First-principles data

Compound; System; Functional; Ground-state q_Bader(Ge) [e]; Bader charge difference Δq of Ge (defective minus pristine crystal) [e]
germanium; Ti_{Ge} center, at the measured lattice, charge 0, atom: Ge with 3 Ge at 2.45 Å and 1 Ti at 2.52 Å, 2.5 Å from the defect; DFT (r2SCAN); -0.36; -0.36